DFT (PBEsol) run on ordered Ge0.875Si0.125 (P3m1) finished: a-axis lattice constant = 3.989 Å, unit cell dimension c = 13.08 Å
DFT (PBEsol) run on SnGeSi10 (Cm) finished: a-axis lattice constant = 17.11 Å, lattice constant b = 3.920 Å, unit cell dimension c = 7.845 Å
DFT (PBEsol) run on Cd3SeTe2 (P3m1) finished: a-axis lattice constant = 4.496 Å, unit cell dimension c = 22.05 Å
DFT (PBE) run on ordered Li2S0.5Se0.5 (R-3m) finished: a-axis lattice constant = 4.155 Å, unit cell dimension c = 20.34 Å, D_calc = 2.273 g/cm^3, mean NN distance = 2.509 Å, shortest interatomic distance = 2.479 Å
DFT (PBEsol) run on NaLiNb2O6 (R3), substitutional Hg on the Na site, sublattice concentration 1/4 finished: a-axis lattice constant = 5.385 Å, unit cell dimension c = 13.85 Å, mean dopant-site bond length (CN = 6) = 2.600 Å, relative variation of the volume per atom = 1.907 %
DFT (PBE) run on ordered Ga0.5Al0.5N (C222), biaxial ε∥ = -0.5% in (110) ∥ {100}_cubic finished: a-axis lattice constant = 4.458 Å, lattice constant b = 4.503 Å, unit cell dimension c = 4.440 Å
DFT (PBEsol) run on ZrCuSi2 (P4/nmm), substitutional Ga on the Si site (4-fold site), sublattice concentration 1/16 finished: a-axis lattice constant = 3.687 Å, unit cell dimension c = 8.947 Å, mean dopant-site bond length (CN = 4) = 2.464 Å, relative variation of the volume per atom = 0.486 %
DFT (PBE) run on Ba3Sr3Pb2O2 (P-4m2) finished: a-axis lattice constant = 5.401 Å, unit cell dimension c = 10.75 Å
DFT (PBE) run on In5GaN6 (P3m1) finished: a-axis lattice constant = 3.516 Å, unit cell dimension c = 17.13 Å
r2SCAN meta-GGA run on HfZr2TiN4 (P4/mmm), substitutional W on the Zr site, 12.5% W doping finished: a-axis lattice constant = 4.481 Å, unit cell dimension c = 4.480 Å, mean dopant-site bond length (CN = 6) = 2.230 Å, relative variation of the volume per atom = -1.267 %
DFT (PBEsol) run on Bi2Sb4Se2Te7 (P1), substitutional Hf on the Bi site (next to 2 Se and 4 Te), sublattice concentration 1/4 finished: a-axis lattice constant = 4.268 Å, lattice constant b = 10.23 Å, unit cell dimension c = 11.17 Å, mean dopant-site bond length (CN = 6) = 2.833 Å, relative variation of the volume per atom = -0.667 %
DFT (PBE) run on B2 nickel monoaluminide (Pm-3m), substitutional Co on the Ni site, sublattice concentration 1/16 finished: a-axis lattice constant = 2.890 Å, mean dopant-site bond length (CN = 8) = 2.495 Å, relative variation of the volume per atom = -0.276 %